VCr4CuOS7 (space group R3m) by r²SCAN -> energy of formation -1.09 eV/atom
tetragonal scheelite bismuth vanadate by r²SCAN -> energy of formation -2.12 eV/atom
MgSbTe (space group Cm) by r2SCAN+rVV10 -> energy of formation -0.67 eV/atom
Ag2SrAs2O7 (space group P1) by r²SCAN -> energy of formation -1.47 eV/atom
AgIr (space group R-3m) by r²SCAN -> energy of formation 0.20 eV/atom
Lu2Sr2O5 (space group Pbam) by r²SCAN -> energy of formation -3.44 eV/atom
Hf2NiSrO6 (space group Pmn21) by r2SCAN+U -> energy of formation -3.19 eV/atom
RuNaO2F2 (space group P-421c) by r²SCAN -> energy of formation -1.87 eV/atom
La8Cu8MnO17 (space group P3m1) by r2SCAN+U -> energy of formation -2.53 eV/atom
In2Sc3N5 (space group P4/nmm) by r²SCAN -> energy of formation -1.27 eV/atom
Co2NaN2 (space group P-3m1) by r²SCAN -> energy of formation 0.02 eV/atom
Sr4SnO5 (space group P21/c) by r²SCAN -> energy of formation -2.67 eV/atom
BiMg2 (space group P-3m1) by r²SCAN -> energy of formation -0.16 eV/atom
calcium carbonate (CaCO3) (space group P212121) by r²SCAN -> energy of formation -2.17 eV/atom; vs lab value: CaCO3 (R-3c): formation enthalpy -1206.9 kJ/mol, or -2.5017 eV/atom (298 K)
Ag2Cr5V3 (space group P4/nmm) by r²SCAN -> energy of formation 0.03 eV/atom
ScInO3 (space group R-3) by r²SCAN -> energy of formation -2.82 eV/atom